DFT-r2SCAN run on rhombohedral Fe32Ga4Al7Si21 (space group R3m, #160) finished: heat of formation = -0.2 eV atom⁻¹